## dinickel silicide (Ni<sub>2</sub>Si) in Pnma, orthorhombic, vacancy-assisted Fe migration, at a Ni lattice site with a paired Ni vacancy, cell axes ordered b < a < c
RPBE on r2SCAN geometries results
μ(Fe) at the transition state: 1.36 μB

## Σ99 (771)[1-10] symmetric tilt grain boundary in fcc Cu, 66-site bicrystal supercell, smallest width 2.5 Å, 12 Å between boundaries, stretched along the boundary normal at 0 K with lateral dimensions fixed, 450 eV energy cutoff
r2SCAN results
remark: not checked against measurements; a lower structure of the boundary exists; a rearranged structure's, as it gave way in part first, so it may depend much on the loading steps; usually a few % past an instability
ideal tensile strength σ<sub>max</sub> (peak normal stress): 21.3 GPa

## gaseous RhOBr, name: bromooxorhodium
G0W0@ωB97X-D3(BJ)//ωB97X-D3(BJ) results
remark: not checked against measurements
electron binding energy of occupied level 19, numbered downward from the highest with degenerate levels taken together: 30.3 eV

## amorphous In-Ga-Zn oxide (In:Ga:Zn = 5:1:3), In atom (neighbours O at 2.07, 2.07, 2.10 and 2.15 Å; H at 1.81 Å; nearest metal Zn at 3.22 Å; 1.81 Å from the defect) at interstitial H (charge -1; as H on metal; nearest metals In at 1.8 Å, In at 1.9 Å, Zn at 2.7 Å, Zn at 3.4 Å and In at 3.4 Å)
r2SCAN results
remark: not checked against measurements; a learned potential made the glass; usually not the lowest form at this charge; includes a lasting rearrangement of the glass; without the cell's charged background, about 0.2 eV higher per unit of positive charge; with the core hole its sign may differ
In 1s binding energy shift in the initial-state approximation, relative to the In mean in the pristine film: -0.21 eV
defect-induced initial-state shift in the In 1s binding energy of the same atom: 0.12 eV

## amorphous gallium-zinc oxide (5:1 Ga:Zn), Ga atom (bonded to 4 O at 1.81 to 1.86 Å) (the higher in coupling of 2 such), sample 4, generated by quenching, no defect introduced
r2SCAN with semicore states results
remark: such values missed their lab check; a learned potential made the glass
⁷¹Ga C_Q: -20.6 MHz

## Pt grain-boundary diffusion in fcc Ir along the Σ5 (210)[001] symmetric tilt boundary
PBEsol results
remark: the same calculation in r2SCAN missed its lab check
activation energy for migration of the Pt–vacancy pair on Ir sites along [001]: 1.65 eV
activation energy for migration of the Pt–vacancy pair on Ir sites along [1-20]: 1.81 eV
migration activation energy E<sub>m</sub> of interstitial(cy) Pt parallel to [001]: 1.56 eV
migration activation energy E<sub>m</sub> of interstitial(cy) Pt parallel to [1-20]: 2.18 eV

## amorphous In-Zn oxide (In:Zn = 1:2), In atom (bonded to 5 O; 3.96 Å from the defect) at an O vacancy with one H 4.2 Å away (charge -1; as H on metal; the missing O was bonded to 2 In and 2 Zn; the metals nearest to the vacant site are In at 1.6 Å, Zn at 2.0 Å, Zn at 2.5 Å, In at 3.1 Å and Zn at 3.3 Å)
LAK on r2SCAN geometries results
remark: such values missed their lab check, which had only other elements; a learned potential made the glass; it may ionize in a larger cell; metals trap two of the electrons, and in HSE06 such forms are almost never as stable as charge +1
QCC C_Q for In-115: -229 MHz

## defect complex V_O + 2 H near the heterointerface of an amorphous SiO<sub>2</sub> film on amorphous InGaZnO<sub>4</sub>, 5.6 angstroms inside the SiO<sub>2</sub> (amorphous) from interface 2
r2SCAN results
remark: one site in one model; the passivant doesn't stay bonded at the defect; includes a wider rearrangement of the stack; an unsure charge correction; its depth differs with its charge; not checked against measurements
interstitial-H binding energy (positive if bound) relative to 2 separate H_i 4.1 Å into amorphous SiO<sub>2</sub>, Fermi energy at the a-InGaZnO<sub>4</sub> VBM: 1.82 eV
H binding energy, positive when bound, referenced to 2 separate H_i 4.1 Å into a-SiO<sub>2</sub>, E<sub>F</sub> at the CBM of a-InGaZnO<sub>4</sub>: 1.53 eV

## gallium(III) arsenide (GaAs) in F-43m, cubic, Bi on As's site at the As core of the Frank partial of vacancy type, 1/3⟨111⟩ partial dislocation, line along ⟨110⟩, fault in the (111) plane, core configuration of lowest energy found, periodic images of the defect 16.0 Å apart along the line
HSE06 on r2SCAN geometries results
remark: the same calculation in r2SCAN missed its lab check in Si; the clean core has a lower form, which was corrected for
binding energy to the dislocation in charge state 0 (positive = attractive): 0.80 eV

## 4H-SiC(0001):H, one H per outermost Si atom, one impact of a neutral 25 eV Ar atom, incidence normal to the surface, impact site 0.1 Å from the uppermost Si atom, passing 0.10 Å from H sitting 1.5 Å above the top and 0.10 Å from Si sitting at the top, target at 0 K, depths relative to the host's topmost atom, positive down
r2SCAN molecular dynamics results
remark: one trajectory, not a mean
E<sub>kin</sub> of the slab at 35.6 fs: 6.55 eV
E<sub>kin</sub> of the slab at 49.9 fs: 8.09 eV
E<sub>kin</sub> of the slab at 103.9 fs: 6.99 eV
E<sub>kin</sub> of the slab at 133.9 fs: 8.45 eV
E<sub>kin</sub> of the slab at 148.4 fs: 7.79 eV
E<sub>kin</sub> of the slab at 177 fs: 4.04 eV

## NiSi2 in Fm-3m, Al migration by the vacancy mechanism, on Si's site, paired with a vacancy of Si, rich limits set by the pure elements or spontaneous vacancies, ignoring other compounds
PBEsol on r2SCAN geometries results
remark: the same calculation in r2SCAN missed its lab check; an upper bound; diffusion in real samples may be far faster
diffusion activation energy at the equilibrium vacancy concentration under Ni-rich conditions: 1.38 eV
diffusion activation energy at the equilibrium vacancy concentration under Si-rich conditions: 2.06 eV

## unmodified aluminum (111), ordered monolayer of the alcohol C8H18O (R-OH → RO* + ½ H2, R = octyl), Γ = 4.15 molecules nm⁻², 2/cell
optB88-vdW on rev-vdW-DF2 geometries results
remark: not checked against measurements; noisy by about 0.05 eV
work function of the bare surface: 4.22 eV

## diamond-cubic Ge in Fd-3m, In on Ge's site next to interstitial F, in its lowest form at each charge
r2SCAN results
remark: the pair may not be bound
lowest principal value of the elastic dipole tensor for q = -2, E<sub>F</sub> = E<sub>VBM</sub> (positive = expansive): 7.5 eV
P<sub>2</sub> (principal elastic dipole components ordered P<sub>1</sub> ≤ P<sub>2</sub> ≤ P<sub>3</sub>, positive = expansive), q = -2, E<sub>F</sub> = E<sub>VBM</sub>: 9.3 eV
largest principal value of the elastic dipole tensor in charge state -2 with the Fermi level at the VBM (positive for lattice expansion): 9.3 eV

## amorphous gallium-zinc oxide (1:1 Ga:Zn), Ga atom (bonded to 4 O; 3.75 Å from the defect) at an O vacancy with one H 2.2 Å away (charge -1; as H on metal; the missing O was bonded to 1 Ga and 3 Zn; the metals nearest to the vacant site are Ga at 1.5 Å, Zn at 1.7 Å, Zn at 1.8 Å, Zn at 2.0 Å and Ga at 3.3 Å)
HSE06 on r2SCAN geometries results
remark: such values missed their lab check; a learned potential made the glass; metals trap two of the electrons; the sign means little, as η is near 1
⁷¹Ga C_Q: -21.7 MHz

## H diffusion along the coincidence interface of Ru(0001) with N-terminated TiN(111), matched at 16:13 surface cells, rotated by 13.9°, TiN strained by 0.3% and 0.3%
PBEsol results
remark: the same calculation in r2SCAN missed its lab check; an idealized interface
energy penalty for substitutional occupancy by H relative to its most stable state there: 0.52 eV
energy of the H interstitial relative to the lowest-energy H configuration there: 0.00 eV

## low-cristobalite SiO<sub>2</sub>(101) (single-silanol coverage: 4.9 nm⁻²), band of the Si-O stretch of OH bonded to Hf and Si (one mode per cell) at the reacting site before the step O-HfCl3* + H2O2 → O-HfCl2(OOH)* + HCl (earlier: HfCl4 binds at O-H and loses Cl as HCl), 1.6 nm² per periodic cell
HSE06-D3(BJ) results
remark: not checked against measurements; less sure, as it couples to atoms that were held
IR band intensity per simulation cell (electric field along the surface normal): 30 km/mol

## wurtzite Al<sub>0.86</sub>B<sub>0.14</sub>N(0001) film sandwiched between two Ta(111) electrodes under short-circuit boundary conditions, 8 cation planes thick, ordered alloy with zigzag chains of the rarer cation, bcc Ta strained to fit the film, single domain, at the interface that the polarization points toward
r2SCAN+rVV10 results
remark: not checked against measurements; an electrode reconstructed; an interface reacted
number of contacts per unit area between film B and electrode Ta atoms: 1.8 per nm²
minimum distance between B in the film and Ta in the electrode: 2.67 Å
interatomic distance averaged over B(film)···Ta(electrode) contacts: 2.67 Å

## niobium trialuminide (NbAl<sub>3</sub>) in I4/mmm, tetragonal, vacancy-assisted Ru migration, Ru_Al + V_Al start, lowest-energy pair with Ru on the Nb site, rich limits from the elemental phases or spontaneous vacancy formation, competing phases ignored
r2SCAN results
remark: this method missed its lab check; diffusion in real samples may be far faster
diffusion activation energy at the equilibrium vacancy concentration under Nb-rich conditions: 2.87 eV
diffusion activation energy at the equilibrium vacancy concentration under Al-rich conditions: 3.51 eV

## Be-substituted GaSb (F-43m, Ga-site dopant fraction 6.25%, dopant concentration 1.1×10²¹ cm⁻³), neutral dopant repeated periodically, cell clamped at the dopant-free r2SCAN+rVV10 lattice, SO coupling ignored
TASK on r2SCAN geometries results
remark: not checked against measurements
Fermi level depth below the valence band maximum (undoped host, rigid-band approximation, same hole concentration): 0.415 eV
D(E<sub>F</sub>) for rigid bands of the pure host at matched hole density: 4.5e+21 per eV per cm³

## hydroxylated α-Al<sub>2</sub>O<sub>3</sub>(0001) slab carrying 15.3 bridging OH groups per square nanometer of surface, O atom (in a molecule with no bond to the surface; bonded to C; accepting 2 H bonds from O) of intact adsorbed benzaldehyde, adsorption density 0.73 nm⁻²
r2SCAN on r2SCAN+rVV10 geometries results
ground-state partial charge on O from Bader analysis: -1.18 e

## surface step MoOCl<sub>4</sub>* + SiI<sub>3</sub>* → MoOCl<sub>3</sub>* + SiClI<sub>3</sub>* at MoSi<sub>2</sub>(110) in its tetragonal phase with mixed Mo/Si termination
harmonic transition-state theory on optB88-vdW//rev-vdW-DF2 results
remark: the same calculation in rev-vdW-DF2 missed its lab check on barriers; close to its periodic image, so may depend on the cell's size
200 °C forward rate constant per site at unit coverages, log10(k/s⁻¹): 1.9
300 °C forward rate constant per site at unit coverages, log10(k/s⁻¹): 3.6
400 °C forward rate constant per site at unit coverages, log10(k/s⁻¹): 4.8
log10 of the backward rate constant in site⁻¹ s⁻¹ at 300 °C and unit coverages: 1.5

## a-InGaZnO (In:Ga:Zn = 1:3:6), random atom, undefected
HSE06 ΔSCF on r2SCAN geometries results
remark: not checked against measurements; a learned potential made the glass
average In 3d binding energy shift of 16 sites with respect to the In average in the defect-free film: 0.09 eV
ΔBE(In 3d) relative to the In mean in the defect-free film (min of 16 sites): -0.30 eV
shift in In 3d core-electron binding energy (ΔCEBE) from the In average of the film without defects, maximum of 16 sites: 0.44 eV
1σ scatter in ΔE<sub>B</sub>(In 3d) over 16 sites: 0.25 eV
In 3d BE shift vs. the defect-free film's In mean (average of the 8 sites with 5 O as bonded neighbors): 0.07 eV
In 3d BE shift vs. the defect-free film's In mean (average of the 7 sites with 6 O as bonded neighbors): 0.07 eV

## amorphous gallium-zinc oxide (2:1 Ga:Zn), Ga atom (bonded to 4 O at 1.83 to 1.89 Å), sample 4, generated by quenching, no defect introduced
r2SCAN with semicore states results
remark: such values missed their lab check; a learned potential made the glass
⁷¹Ga C_Q: 20.3 MHz

## ordered Hf<sub>0.5</sub>Zr<sub>0.5</sub>O<sub>2</sub> in Pc, monoclinic, native O interstitial, total magnetization (μB): 1 for q = +1, 0 for q = 0
HSE06 results
remark: one charge is never the lowest (negative U)
(+/0) donor level above the valence band: 0.82 eV
(+/0) donor level below the conduction band: 4.80 eV